low-density a-InGaZnO4 (ρ = 5.53 g/cm³), O atom (bonded to 2 Ga and 1 Zn; 2.80 Å from the defect) at an O vacancy holding one H (charge -1; as H on metal; the missing O was bonded to 3 In and 1 Ga; nearest metals Ga at 2.0 Å, In at 2.2 Å, In at 2.3 Å, In at 2.7 Å and In at 3.0 Å) | r2SCAN meta-GGA (remark: not checked against measurements; a learned potential made the glass; metals trap two of the electrons, and in HSE06 such forms are almost never as stable as charge +1; without the cell's charged background, about 0.2 eV higher per unit of positive charge; with the core hole its sign may differ) | initial-state O 1s binding-energy shift (relative to its element's mean in the defect-free film) 0.28 eV | initial-state O 1s binding-energy shift (relative to the same atom without the defect) 0.12 eV